Computed values

vdW-DF2 predicts that the neutral carbon interstitial in MnAgZn [P4/nmm] (24-atom supercell, referenced to the pure elements) (remark: doubtful: it includes the strain energy of another functional's geometry) has an energy of formation of 3.1 eV. PET-OMat-S (machine-learned potential) gives a neutral gallium vacancy in Ti₃Ga₂N [P4₁32] (24-atom supercell, referenced to the pure elements) an energy of formation of 2.0 eV. DFT-PBEsol gives a neutral tin-on-germanium antisite defect in SnGe₄SiN₈ [F4̄3m] (28-atom supercell, referenced to the pure elements) an energy of formation of 1.1 eV. DFT-HSE06 predicts that a neutral tin vacancy (site 5 of 6) in Sn₃Ge₃Si [Cm] (42-atom supercell, referenced to the pure elements) (remark: doubtful: it includes the strain energy of another functional's geometry) has an energy of formation of 2.2 eV. DFT (LDA) gives a neutral gallium vacancy (next to 4 P) in Ga₈P₃As₃Sb₂ [Amm2] (32-atom supercell, referenced to the pure elements) (remark: doubtful: it includes the strain energy of another functional's geometry) an energy of formation of 3.7 eV. DFT-HSE06 gives a neutral titanium vacancy (8-fold site) in Ti₅Rh₃ [P6₃/mcm] (supercell size: 32 atoms, chemical potential limit: Ti-rich) (remark: doubtful: it includes the strain energy of another functional's geometry) an energy of formation of 0.9 eV. HSE06+D3(BJ) predicts that a neutral Sn-on-Nb antisite in NbSn2S6 [R-3] (36-atom cell, from the pure elements) (remark: doubtful: it includes the strain energy of another functional's geometry) has an energy of formation of 1.3 eV. DFT-PBEsol gives a neutral Ge interstitial in CoGeTe [Pbca] (24-atom cell, from the pure elements) an energy of formation of 3.5 eV. DFT-PBEsol gives a neutral tantalum-on-titanium antisite defect (next to 4 Ge and 6 Si) in Ti₃TaGe₂Si₆ [C222] (48-atom supercell, referenced to the pure elements) an energy of formation of 0.4 eV. MS-B86bl gives the neutral carbon interstitial in Au₅Ag [P4/mmm] (supercell size: 24 atoms, chemical potential limit: Ag-rich) (remark: doubtful: it includes the strain energy of another functional's geometry) an energy of formation of 4.2 eV. PET-OMat-S (machine-learned potential) gives a neutral N interstitial in Mg15Bi [P-6m2] (32-atom cell, Bi-rich) an energy of formation of -1.5 eV. r²SCAN+D3(BJ)-ATM gives a neutral tin vacancy (10-fold site) in ZrTi₆Sn₄ [R3̄m] (33-atom supercell, referenced to the pure elements) an energy of formation of 3.7 eV. DFT-r2SCAN predicts that a neutral aluminum vacancy (site 4 of 5) in Sr₂GaAl₇ [P4̄m2] (40-atom supercell, referenced to the pure elements) (remark: doubtful) has an energy of formation of 1.2 eV. MACE-MPA-0 (machine-learned potential) predicts that a neutral aluminum-on-molybdenum antisite defect (next to 4 Al, 2 Cu and 8 Mo) in Mo₅CuAl₂ [P4̄m2] (32-atom supercell, referenced to the pure elements) has an energy of formation of -0.3 eV. vdW-DF-cx predicts that a neutral palladium vacancy in Rh₂PdSn [I4/mmm] (32-atom supercell, referenced to the pure elements) (remark: doubtful: it includes the strain energy of another functional's geometry) has an energy of formation of 1.3 eV. rVV10 predicts that a neutral silicon vacancy (site 5 of 5) in SiGe [Imm2] (supercell size: 32 atoms, chemical potential limit: Ge-rich) (remark: doubtful: it includes the strain energy of another functional's geometry) has an energy of formation of 2.3 eV. DFT-r2SCAN predicts that a neutral selenium-on-sulfur antisite defect in Cd₄SSe₃ [Amm2] (32-atom supercell, referenced to the pure elements) has an energy of formation of 0.1 eV. DFT-r2SCAN predicts that a neutral gold vacancy (site 3 of 7) in Au₁₂In₃Bi [Amm2] (32-atom supercell, referenced to the pure elements) has an energy of formation of 0.1 eV. TPSS gives a neutral gallium vacancy in In₂GaP₃ [Pmn2₁] (24-atom supercell, referenced to the pure elements) (remark: doubtful: it includes the strain energy of another functional's geometry) an energy of formation of 3.4 eV. DFT-HSE06 gives a neutral copper-on-zirconium antisite defect (20-fold site) in ZrCu₃ [C2/m] (supercell size: 36 atoms, chemical potential limit: Zr-rich) (remark: doubtful: it includes the strain energy of another functional's geometry) an energy of formation of 1.1 eV. DFT-PBEsol gives the neutral hydrogen interstitial in MgLaPdSi₂ [I4̄m2] (25-atom supercell, referenced to the pure elements) (remark: doubtful: a label or description may not fit the structure that was computed) an energy of formation of 0.2 eV. mBEEF gives a neutral antimony-on-aluminum antisite defect (site 2 of 4) in InGaAl₄Sb₆ [P1] (24-atom supercell, referenced to the pure elements) (remark: doubtful: it includes the strain energy of another functional's geometry) an energy of formation of 1.9 eV. r²SCAN+rVV10 gives a neutral Fe vacancy in Ru2FeAl [P4/mmm] (32-atom cell, from the pure elements) an energy of formation of 3.0 eV. r²SCAN+D3(BJ) gives a neutral gallium vacancy (next to 1 Ga and 3 Se) in Ga₂SeS [R3̄m] (32-atom supercell, referenced to the pure elements) an energy of formation of 2.9 eV. DFT-HSE06 gives a neutral indium-on-arsenic antisite defect (next to 4 Ga) in InGaAs₂ [Pmm2] (24-atom supercell, referenced to the pure elements) (remark: doubtful: it includes the strain energy of another functional's geometry) an energy of formation of 2.6 eV. optB88-vdW gives the neutral hydrogen interstitial in Hf₂Zr₂TaS₁₀ [P3̄m1] (45-atom supercell, referenced to the pure elements) (remark: doubtful: it includes the strain energy of another functional's geometry) an energy of formation of 1.0 eV. DFT-HSE06 gives a neutral nickel vacancy in Ni₆BSn₂ [Fm3̄m] (36-atom supercell, referenced to the pure elements) (remark: doubtful: it includes the strain energy of another functional's geometry) an energy of formation of 1.0 eV. SevenNet-l3i5 (machine-learned potential) predicts that a neutral Se vacancy (site 1 of 4) in Hf3TaSe8 [P-3m1] (36-atom cell, from the pure elements) (remark: doubtful: it includes the strain energy of another functional's geometry) has an energy of formation of 2.8 eV. DFT-PBEsol predicts that a neutral yttrium vacancy in Y₂Au₂In [P4/mbm] (30-atom supercell, referenced to the pure elements) has an energy of formation of 3.2 eV. PET-OMAD-S (machine-learned potential) gives a neutral La vacancy in La2Au3Zn6 [P31m] (33-atom cell, from the pure elements) (remark: doubtful: it relaxed to a cell whose proportions differ from the given one's by over 8%) an energy of formation of 3.0 eV. DFT-PBEsol gives a neutral strontium self-interstitial in Sr₄Bi₂Sb [I4̄2d] (28-atom supercell, referenced to the pure elements) an energy of formation of 0.5 eV. optB88-vdW predicts that a neutral sulfur vacancy in Ti₄SiC₂S [P6̄m2] (32-atom supercell, referenced to the pure elements) (remark: doubtful: it includes the strain energy of another functional's geometry) has an energy of formation of 3.8 eV.